Simulation summary

PBEsol run on YSc2In3Te6 [C2/m] finished: heat of formation = -0.87 eV/atom